Task: estimate the r2SCAN+rVV10//rev-vdW-DF2 result for decomposition of adsorbed CHCCHCHCCHC to adsorbed CCHCHCCHC and adsorbed CH on the Ru(10-11) surface (remark: not checked against measurements).
Answer: ΔE_rxn (species adsorbed separately) -1.42 eV

Task: estimate the r2SCAN + Landauer transport result for the metal-to-metal interface of fcc Rh(111) with an interfacial S dose of 3.6 × 10¹⁴ at/cm² (listed from the bottom up, close-packed rows parallel, the two leads aligned) (remark: this method missed its lab check on sharp joins of pure metals; an idealized interface; it has moments that may be an artifact).
Answer: RA product 0.294 fΩ m², average reflection probability R 39.0 % and Landauer conductance per unit area 1.325 ×10¹⁵ S/m²

Task: estimate the r2SCAN+rVV10//rev-vdW-DF2 result for NH(ads) + O(ads) → OH(ads) + N(ads) on Al-terminated RuAl(100) (remark: the same calculation in rev-vdW-DF2 missed its lab check; a lower minimum lies just before the saddle).
Answer: activation barrier with respect to the separately adsorbed reactants 0.62 eV

Q: What does PBEsol + Boltzmann transport give for cubic YSn3 (remark: the same calculation in r2SCAN missed its lab check; the phonons aren't converged; the mean free path is too short for Boltzmann transport to be reliable)?
A: The ρph(295 K) is 21.3 uOhm cm, the ρph(373 K) is 27.0 uOhm cm and the ρph(673 K) is 48.9 uOhm cm.